r2SCAN meta-GGA gives Sc3Ag2Al in Cmmm an ωp of 3.89 eV, a root mean square (RMS) electron velocity on the Fermi surface of 3.95 ×10⁵ m/s, a product of resistivity and mean free path of 13.7 ×10⁻¹⁶ Ω m², an ωp,min of 3.78 eV, a max. plasma freq. of 4.01 eV and a resistivity scaling figure of merit ρλ for the best axis of 12.7 ×10⁻¹⁶ Ω m².
r2SCAN meta-GGA gives NiTeSe3 in C2/m an ωp of 2.48 eV, a root mean square (RMS) electron velocity on the Fermi surface of 3.64 ×10⁵ m/s, a product of resistivity and mean free path of 31.0 ×10⁻¹⁶ Ω m², an ωp,min of 2.16 eV, a max. plasma freq. of 2.99 eV and a resistivity scaling figure of merit ρλ for the best axis of 22.9 ×10⁻¹⁶ Ω m².
r2SCAN meta-GGA predicts that La3Rh2Si3 in Cmcm has an ωp of 2.13 eV, a root mean square (RMS) electron velocity on the Fermi surface of 2.42 ×10⁵ m/s, a product of resistivity and mean free path of 29.0 ×10⁻¹⁶ Ω m², an ωp,min of 1.70 eV, a max. plasma freq. of 2.70 eV and a resistivity scaling figure of merit ρλ for the best axis of 18.9 ×10⁻¹⁶ Ω m².
r2SCAN meta-GGA predicts that Y6Ni2Zn in Immm has an ωp of 1.76 eV, a root mean square (RMS) electron velocity on the Fermi surface of 1.82 ×10⁵ m/s, a product of resistivity and mean free path of 31.5 ×10⁻¹⁶ Ω m², an ωp,min of 1.44 eV, a max. plasma freq. of 1.98 eV and a resistivity scaling figure of merit ρλ for the best axis of 26.0 ×10⁻¹⁶ Ω m².
r2SCAN meta-GGA gives ZrIrB4 in Pbam an ωp of 3.10 eV, a root mean square (RMS) electron velocity on the Fermi surface of 3.22 ×10⁵ m/s, a product of resistivity and mean free path of 18.8 ×10⁻¹⁶ Ω m², an ωp,min of 2.91 eV, a max. plasma freq. of 3.33 eV and a resistivity scaling figure of merit ρλ for the best axis of 15.8 ×10⁻¹⁶ Ω m².
r2SCAN meta-GGA gives CaPt3AuB in P6/mmm an ωp of 4.63 eV, a root mean square (RMS) electron velocity on the Fermi surface of 7.45 ×10⁵ m/s, a product of resistivity and mean free path of 18.0 ×10⁻¹⁶ Ω m², an ωp,min of 3.45 eV, a max. plasma freq. of 6.36 eV and a resistivity scaling figure of merit ρλ for the best axis of 10.4 ×10⁻¹⁶ Ω m².
r2SCAN meta-GGA gives Y2AuAl2 in C2/m an ωp of 2.68 eV, a root mean square (RMS) electron velocity on the Fermi surface of 3.49 ×10⁵ m/s, a product of resistivity and mean free path of 25.6 ×10⁻¹⁶ Ω m², an ωp,min of 1.98 eV, a max. plasma freq. of 3.28 eV and a resistivity scaling figure of merit ρλ for the best axis of 17.8 ×10⁻¹⁶ Ω m².
r2SCAN meta-GGA predicts that MgIn6Ga in P4/mmm has an ωp of 7.86 eV, a root mean square (RMS) electron velocity on the Fermi surface of 12.8 ×10⁵ m/s, a product of resistivity and mean free path of 10.7 ×10⁻¹⁶ Ω m², an ωp,min of 7.63 eV, a max. plasma freq. of 7.97 eV and a resistivity scaling figure of merit ρλ for the best axis of 10.4 ×10⁻¹⁶ Ω m².
r2SCAN meta-GGA predicts that LaIrSn3 in Pmn21 has an ωp of 2.00 eV, a root mean square (RMS) electron velocity on the Fermi surface of 3.34 ×10⁵ m/s, a product of resistivity and mean free path of 47.4 ×10⁻¹⁶ Ω m², an ωp,min of 1.75 eV, a max. plasma freq. of 2.32 eV and a resistivity scaling figure of merit ρλ for the best axis of 41.7 ×10⁻¹⁶ Ω m².
r2SCAN meta-GGA gives TiMn2Rh3 in P4/mmm an ωp of 2.55 eV, a root mean square (RMS) electron velocity on the Fermi surface of 3.09 ×10⁵ m/s, a product of resistivity and mean free path of 24.8 ×10⁻¹⁶ Ω m², an ωp,min of 2.20 eV, a max. plasma freq. of 2.71 eV and a resistivity scaling figure of merit ρλ for the best axis of 22.0 ×10⁻¹⁶ Ω m².
r2SCAN meta-GGA predicts that Sc2RhGa3 in Fmmm has an ωp of 3.89 eV, a root mean square (RMS) electron velocity on the Fermi surface of 4.60 ×10⁵ m/s, a product of resistivity and mean free path of 16.5 ×10⁻¹⁶ Ω m², an ωp,min of 3.06 eV, a max. plasma freq. of 4.98 eV and a resistivity scaling figure of merit ρλ for the best axis of 9.87 ×10⁻¹⁶ Ω m².
r2SCAN meta-GGA gives Pt4Au in Immm an ωp of 5.47 eV, a root mean square (RMS) electron velocity on the Fermi surface of 3.46 ×10⁵ m/s, a product of resistivity and mean free path of 7.02 ×10⁻¹⁶ Ω m², an ωp,min of 4.19 eV, a max. plasma freq. of 6.45 eV and a resistivity scaling figure of merit ρλ for the best axis of 5.23 ×10⁻¹⁶ Ω m².
r2SCAN meta-GGA gives Ba2Mg4InGa3 in P-4m2 an ωp of 4.31 eV, a root mean square (RMS) electron velocity on the Fermi surface of 5.90 ×10⁵ m/s, a product of resistivity and mean free path of 16.3 ×10⁻¹⁶ Ω m², an ωp,min of 3.62 eV, a max. plasma freq. of 4.61 eV and a resistivity scaling figure of merit ρλ for the best axis of 14.3 ×10⁻¹⁶ Ω m².
r2SCAN meta-GGA predicts that Rb2Mg5Tl3 in I4/mmm has an ωp of 3.74 eV, a root mean square (RMS) electron velocity on the Fermi surface of 5.70 ×10⁵ m/s, a product of resistivity and mean free path of 21.7 ×10⁻¹⁶ Ω m², an ωp,min of 1.82 eV, a max. plasma freq. of 4.40 eV and a resistivity scaling figure of merit ρλ for the best axis of 16.3 ×10⁻¹⁶ Ω m².
r2SCAN meta-GGA predicts that HfGa2 in Imma has an ωp of 3.09 eV, a root mean square (RMS) electron velocity on the Fermi surface of 5.82 ×10⁵ m/s, a product of resistivity and mean free path of 32.9 ×10⁻¹⁶ Ω m², an ωp,min of 2.89 eV, a max. plasma freq. of 3.22 eV and a resistivity scaling figure of merit ρλ for the best axis of 28.9 ×10⁻¹⁶ Ω m².
r2SCAN meta-GGA predicts that Fe4Co in I4/mmm has an ωp of 5.95 eV, a root mean square (RMS) electron velocity on the Fermi surface of 6.22 ×10⁵ m/s, a product of resistivity and mean free path of 10.6 ×10⁻¹⁶ Ω m², an ωp,min of 5.87 eV, a max. plasma freq. of 6.13 eV and a resistivity scaling figure of merit ρλ for the best axis of 9.79 ×10⁻¹⁶ Ω m².